Simulation summary

| Compound | Space group | Method | Shortest distance from Ba to its first shell of neighbours [Å] | Longest distance from Ba to its first shell of neighbours [Å] |
|---|---|---|---|---|
| Ba4P2FCl | No. 12 | GGA-PBEsol | 3.117 | 3.265 |